## Ga3AlBAs5 [#8], (010) face, 5.8-Å-thick slab
WC results
conduction band minimum below the vacuum level: 5.0 eV